compound, system, method, remark, result
amorphous In-Ga-Zn oxide (In:Ga:Zn = 3:1:1), "O atom (neighbours In at 2.04 Å (which has 4 O), In at 2.12 Å (5 O), In at 2.15 Å (5 O); 2.58 Å from the defect) at an O vacancy (charge +2; the missing O was bonded to 3 In; nearest metals In at 2.4 Å, In at 2.5 Å, In at 3.0 Å, Zn at 3.1 Å and In at 3.2 Å), 1 eV broadening, energy scale calibrated to ZnO's measured peak", r2SCAN with a full core hole, not checked against measurements; a learned potential made the glass, O K-edge absorption cross section at the 1st of 2 peaks 1.21 Mb; oxygen K-edge photoabsorption cross section at peak 2 of 2 0.73 Mb
Al2O3 on arsenic-terminated (001) In0.5Ga0.5As, "As atom (bonded to 1 Ga at 2.45 Å, 1 Al at 2.66 Å and 1 In at 2.67 Å; 1.6 Å from the defect's centre; 0.7 Å into the In0.5Ga0.5As from the interface) at an As dangling bond (backed by one Al, one Ga and one In) with added F (charge -1; spin moment 1 μB; 0.3 Å into the In0.5Ga0.5As from the interface) in a stack", PBEsol ΔSCF on HSE06 geometries, atoms' shifts narrowly missed their lab check; one small model of the interface; the alloy is an ordered stand-in; the passivant doesn't stay bonded at the defect; the defect has rebonded away from its first site, "initial-state component of the As 3d binding-energy shift, referenced to the average peak position inside the pristine In0.5Ga0.5As -0.67 eV; screening contribution to the As 3d core-level shift, referenced to the average inside the In0.5Ga0.5As without the defect -0.01 eV"
"Ba,W-codoped polar orthorhombic ZrO2 (Pca2₁) with 6.25% Ba and 6.25% W on the cation sites", "zero stress, one Zr28Ba2W2O64 SQS supercell, coherent switching path through the t-phase", r2SCAN+rVV10, not checked against measurements; the tetragonal structure is distorted, E_reversed − E_initial (dopants fixed in place) -17.4 meV per formula unit; switched charge density along c divided by two (P_s) 39.6 μC/cm2
monoclinic hafnia, "(S_{O}–Sn_{Hf}) defect complex, charge -1, spin 1/2, on the O site with 3 Hf at a mean 2.08 Å, about C1 symmetry, nucleus: O with 3 Hf at 2.09 to 2.24 Å and 1 Sn at 2.13 Å, 2.13 Å from the atom with the most spin", HSE, this charge is never the stable one, isotropic ¹⁷O HFCC -86.7 MHz; anisotropic ¹⁷O hyperfine coupling constant b (A∥ = a + 2b) -8.99 MHz; ¹⁷O NQCC -1.99 MHz; η_EFG 0.24; Voronoi atomic spin population ρ 0.070 electrons; s-projected spin magnetization within the atom's PAW sphere 0.009 electrons
amorphous In-Ga-Zn-O (In:Ga:Zn = 4:1:1), "O atom (bonded to 1 In and 2 Ga; 2.47 Å from the defect) at an O vacancy with one H 4.2 Å away (charge -1; as H on metal; the missing O was bonded to 1 In and 2 Ga; the metals nearest to the vacant site are Zn at 1.7 Å, In at 1.8 Å, In at 2.3 Å, In at 2.4 Å and Ga at 3.5 Å)", r²SCAN, "such values missed their lab check; a learned potential made the glass; metals trap two of the electrons, and in HSE06 such forms are almost never as stable as charge +1", ¹⁷O NMR quadrupolar coupling parameter C_Q 4.50 MHz; quadrupolar asymmetry 0.81
non-crystalline In-Ga oxide of metal composition In:Ga = 2:1, "In atom (bonded to 6 O; 3.77 Å from the defect) at an O vacancy (charge 0; the missing O was bonded to 2 In and 1 Ga; nearest metals Ga at 1.6 Å, In at 2.0 Å, In at 2.6 Å, In at 3.1 Å and In at 3.4 Å)", HSE06 on r2SCAN geometries, "such values missed their lab check, which had only other elements; a learned potential made the glass", QCC C_Q for In-115 227 MHz
bare Ni(111), "ordered monolayer of the thiol C11H22S (R-SH → RS* + ½ H2, R = undec-10-enyl), 3.85 molecules per nm², 1 per cell", r2SCAN+rVV10 on rev-vdW-DF2 geometries, not checked against measurements; uncertain by about 0.2 μB, adsorption-induced change in the spin magnetic moment of the ferromagnetic slab -0.2 μB per molecule
a-InGaZnO (In:Ga:Zn = 4:2:3) with one O atom replaced by F, site average, DD-PBE0, a learned potential made the glass; not checked against measurements; a lower hop is often missed; one hop doesn't show how mobile it is, lowest energy barrier for one F jump between sites at charge state +1 1.68 eV